1. monoclinic ordered LiAl0.5Ga0.5O2 in Pc: DFT (r2SCAN) mean electron mass 0.46 m_e
2. (110) tetragonal LaNiSi surface in I4_1md, film thickness 4.4 Å: DFT (r2SCAN) density of states within about 0.2 eV of the Fermi level 0.791 states/eV per atom
3. monoclinic potassium niobate in Pm, neutral H interstitial, 30-atom host supercell: DFT (PBE) (remark: doubtful: a reported test of magnetic order or of stability may not show what is said of it) theoretical widest gap near the Fermi level 1.764 eV
4. tetragonal Ba2SrSnHf4O12 in I4/mmm: MACE-MPA-0 (machine-learned potential) highest zone-centre vibration of the computed cell 787.2 cm⁻¹
5. CoIr2Ni5Si8 in Pm: DFT (PBEsol) volume 12 Å³/atom
6. cadmium selenide, film, in (10-10) orientation,, ≈15-Å-thick layer: PBE0@PBE ionization energy 6.6 eV
7. triclinic ordered Ge2Sn0.5Si0.5N4 in P1, neutral N vacancy (site 2 of 8), 28-atom host supercell: PW91 (remark: doubtful) net spin moment of the cell 0.397 μB, largest spin moment on one atom 0.060 μB
8. cubic BaSrTiSnO6 in F-43m: DFT (r2SCAN) volume 13 Å³/atom
9. (10-10) stage-1 LiC6 surface, film thickness 14.9 Å: PBE+D3 (remark: doubtful: it includes the strain energy of another functional's geometry) surface energy 4.1 J/m2
10. (001) alpha-cristobalite silica surface in P4_12_12, film thickness 8.9 Å: HSEsol ionization energy 9.4 eV; vs experiment: SiO2 (amorphous): ionisation energy 9.4 eV
11. trigonal IrCo2 in P-3m1: DFT (PBE) density of states within about 0.2 eV of the Fermi level 1.332 states/eV per atom, mean Fermi velocity 3.072 10⁵ m/s, spin polarisation near the Fermi level -25.71 %, shear modulus (Hill average) 128.9 GPa, Young's modulus (Hill average) 327.3 GPa, elastic constant C11 472.1 GPa
12. monoclinic BiSbSeTe2 in P2_1/m: MACE-MPA-0+D3(BJ) (machine-learned potential) shear modulus (Hill average) 17.75 GPa, Young's modulus (Hill average) 45.32 GPa, Poisson's ratio (Hill average) 0.277